Calculations on a single Ir adatom at an A step (with a square microfacet) of fcc Co(111) with r²SCAN+rVV10 yield an energy change for attachment to the step from the lower terrace, relative to the terrace site of -0.875 eV.
Calculations on a single Sb adatom at an A step (with a square microfacet) of Al(111) with r²SCAN+rVV10 yield an energy change for attachment to the step from the lower terrace, relative to the terrace site of -0.320 eV.
Calculations on a single Pt adatom at an A step (with a square microfacet) of Ru(0001) with RPBE yield an energy change for attachment to the step from the lower terrace, relative to the terrace site of -0.976 eV.
With r²SCAN+rVV10, we obtain for a single Ru adatom at a square-microfacet (A-type) step on the Hf(0001) surface (remark: the slab's magnetism may be an artefact) an energy change for attachment to the step from the lower terrace, relative to the terrace site of -1.268 eV.
Calculations on Pt/Ta(110), single adatom at a close-packed step with r²SCAN+rVV10 (remark: the program warned about an electronic state; the slab's magnetism may be an artefact) yield an energy change for attachment to the step from the lower terrace, relative to the terrace site of -0.498 eV.